Simulation summary

1. CuPt(100) (space group C2/m, monoclinic), 6.6 Å thick film: LDA (remark: doubtful: it includes the strain energy of another functional's geometry) surface formation energy 2.63 J m⁻²
2. SnHgNP(11-20) (space group P3m1, trigonal), 5.9 Å thick film: PET-MAD-S 1.6 (machine-learned potential) surface formation energy 0.55 J m⁻²